First-principles data

compound; method; remark; activation energy for adatom hopping along the easiest direction [eV]; energy barrier for the exchange mechanism with a surface atom [eV]
single Au adatom on Al(111) with both in-plane lattice constants reduced by 1.5%; PBEsol; not checked against measurements; 0.095; 0.618